Formula  Symmetry  Theory  Lowest optical-branch frequency at the BZ center (negative for an imaginary mode) [cm⁻¹]  κl,avg (300 K) [W/m·K]  Average lattice thermal conductivity of the isotopically pure crystal at 300 K [W/m·K]
monoclinic Sc2InAl2N5  #12  PET-OMAD-S (machine-learned potential)  168.0  7.767  7.771